First-principles data

clean Si(001)-(2×1) capped with a single atomic layer of Ge, reaction AsH3(g) → AsH2* + H* (dissociative adsorption) at the two atoms of one dimer (bare Ge and bare Ge), A = 2.36 nm² per surface cell by r2SCAN+rVV10 -> ZPE shift of the forward reaction barrier, from the adsorbed state -0.09 eV, ZPE correction to the transition state energy, referenced to the separated reactants -0.03 eV, ΔZPE_ads before reaction 0.06 eV, ΔE_ZPE of the product state, referenced to the separated reactants 0.05 eV
otherwise clean Si(001)-(2×1) with rebonded SB step edges, reaction SiH2Cl* → SiHCl* + H* (decomposition of an adsorbed fragment; the group's H moves to a surface Si atom that is two bonds from its site, and its Si atom bonds to a surface Si atom that is bonded to its site) at two neighbouring rebonded atoms at a step's foot (Si-SiH2Cl and Si-Cl), A = 4.73 nm² per surface cell by r2SCAN+rVV10 (remark: a bare dimer is flat rather than buckled in some state; the steps were kept buckled, though a level form with spins is lower in some methods) -> zero-point correction to the activation barrier -0.10 eV, ZPE(final state) − ZPE(initial state) 0.00 eV
bare α-quartz SiO2(0001), closed by siloxane bridges, reaction MeOH → OMe* + H* (dissociative adsorption), 1.44 nm² cell by r2SCAN+rVV10 (remark: the saddle covers only part of the step; the saddle may be that of another motion) -> vibrational zero-point contribution to the energy barrier from the adsorbed state 0.03 eV, ZPE correction to the TS energy (relative to separated reactants) 0.05 eV
Cl-terminated Ge(100)-(2×1) (one Cl per dimer atom), etch step (*Ge)2(*GeCl)GeCl + HF(g) → (*Ge)2(*GeCl)GeF + HCl(g) (HF replacing Cl), simulation cell of 1.28 nm² by r2SCAN+rVV10 -> zero-point energy term ΔZPE in the reaction barrier from the adsorbed state -0.06 eV, zero-point energy correction to the TS energy with respect to the isolated reactants 0.00 eV, ZPE correction to E_ads (before reaction) 0.06 eV, ZPE contribution to the overall reaction energy (reactants and products both separated) -0.04 eV
H-terminated Si(001)-(2×1) except at the reaction site, reaction Cl* + H* → HCl(g) (recombinative desorption) at the two atoms of one dimer (Si-Cl and C-H), A = 2.36 nm² per surface cell by r2SCAN+rVV10 -> zero-point correction to the activation barrier -0.19 eV, difference in zero-point energy between the separated products and the reactant state (products minus reactant) -0.15 eV